DFT results

Calculations on the Ga–Hf complex (GaAl–HfAl) in sapphire (aluminum(III) oxide) (0 charge state, S = 1/2, symmetry close to C3) with HSE (remark: this charge is never the stable one) yield a net spin on all the Al atoms of 0.02 electrons, a net spin on all the Ga atoms of 0.33 electrons, a net spin on all the Hf atoms of 0.22 electrons and a net spin on all the O atoms of 0.43 electrons.
With PBEsol on HSE06 geometries, we obtain for the S–Sc complex (SN–ScAl) in aluminium nitride (q = 0, S = 1/2, approximate Cs symmetry) a net spin on all the Al atoms of 0.29 electrons, a net spin on all the N atoms of 0.20 electrons, a net spin on all the S atoms of 0.07 electrons and a net spin on all the Sc atoms of 0.44 electrons.